DFT results

| Crystal | Symmetry | Case | Functional | Result |
|---|---|---|---|---|
| hexagonal Ba3SnN | P63/mmc | (11-20) facet, slab thickness = 11.3 Å | HSE06 | calculated band gap 0.0 eV |
| ZrTiGeSi3 | C2 | (100) surface, 4.3 Å film | WC | work function 3.9 eV |